Computed values

compound & symmetry & theory & remark & result \\
\hline
Rb2NaInI4 & P2/m, #10 & TASK & doubtful & harmonic mean of the directional hole effective masses 1.356 m₀ \\
Cs2Li4Br3Cl3 & I222, #23 & HSE & - & calculated band gap 6.12 eV \\
CuInSn & R-3m, #166 & HSE12 & - & calculated band gap 0.00 eV \\
Mo2Pd5Ir & Amm2 & HSE & - & lowest q = 0 optical phonon frequency ν_opt (minus sign if imaginary) 48.37 1/cm \\
Ag2Al2Se3S & C2, #5 & r²SCAN & - & heat of formation -0.79 eV atom⁻¹ \\
Hf2SnTiO8 & Cmm2, #35 & SevenNet-0 (machine-learned potential) & without LO-TO splitting & highest optical phonon frequency at Γ 745 1/cm \\
In5Br3I2 & C2/m & DFT-LDA & - & harmonic mean of the directional hole effective masses 0.240 m₀ \\
TaHfMoP3 & R3, #146 & GGA-PBEsol & - & calculated band gap 0.00 eV \\